* tetragonal Cd$_{5}$HfSc$_{4}$ (No. 123): PBEsol+SOC mean density of states in a window of roughly ±0.2 eV centred on E$_{F}$ 1.067 states/eV per atom
* trigonal CrSSe (No. 156): DFT-LDA V/N 16.9 Å³ per atom
* monoclinic CaCu$_{4}$MgSb$_{4}$Sr$_{2}$ (No. 12), +1% isotropic strain within the (001) plane: DFT (PBEsol) mean density of states in a window of roughly ±0.4 eV centred on E$_{F}$ 0.119 states/eV per atom, E$_{strained}$ − E$_{unstrained}$ 1.373 meV/atom, mean biaxial stress (tension positive) 0.983 GPa
* TiWCo5CuAl4 (Pmmm): MACE-MPA-0 (machine-learned potential) bulk modulus K 195 GPa
* tetragonal Al$_{2}$CoCuPt$_{2}$Ti$_{2}$ (No. 115), applied [001]–[100] shear of +3%: r2SCAN meta-GGA (remark: not the ground state) net magnetization 0.26 μB/atom
* rhombohedral Pb$_{7}$S$_{3}$Se$_{3}$Te (No. 160), -2% isotropic strain within the (0001) plane: SevenNet-0 (machine-learned potential) E$_{strained}$ − E$_{unstrained}$ 3.977 meV/atom, mean biaxial stress (tension positive) -1.092 GPa
* cubic Au$_{2}$Ge (No. 225): AM05 mean density of states in a window of roughly ±0.2 eV centred on E$_{F}$ 0.390 states/eV per atom, average Fermi velocity 10.42 10⁵ m/s
* beta-oxygen, -1% isotropic strain within the (0001) plane: HSE06+D3 maximum local spin moment 0.831 μ_B, E$_{strained}$ − E$_{unstrained}$ 0.572 meV/atom, mean biaxial stress (tension positive) -0.110 GPa
* cubic AlHf$_{7}$N$_{2}$ (No. 225), using the Ti$_{7}$AlN$_{2}$ cell parameters: HSE06 hybrid DFT calculated bandgap 0.00 eV
* MgZn4Se2Te3 (R3m), -1% uniaxial strain along [11-20]: DFT (PBEsol) effective mass of electrons 0.10 mₑ
* Ti2MnPt2CoAl2 (C222), C222 order: DFT (PBEsol) mean density of states in a window of roughly ±0.4 eV centred on E$_{F}$ 0.614 states/eV per atom, spin polarization near E$_{F}$ -7.66 %, maximum local spin moment 1.115 μ_B, energy relative to the ordered P-4m2 structure 0.856 meV/atom
* cubic Cr$_{7}$Ge (No. 200): MACE-MPA-0 (machine-learned potential) V/N 11.9 Å³ per atom